Within rev-vdW-DF2, the Ru(CH3C(O)CHC(CH2)O) fragment adsorbed on the (10-15) surface of ruthenium is found to have a shortest bond between an Ru atom of the adsorbate and an Ru atom of the surface of 2.49 Å, a minimum bond length from adsorbed-species carbon to surface ruthenium of 2.20 Å, a minimum bond length from adsorbed-species oxygen to surface ruthenium of 1.98 Å, a largest C-C bond length inside the adsorbate of 1.51 Å, a ruthenium–oxygen bond length in the adsorbate of 2.00 Å and a maximum C-O bond length within the adsorbate of 1.35 Å.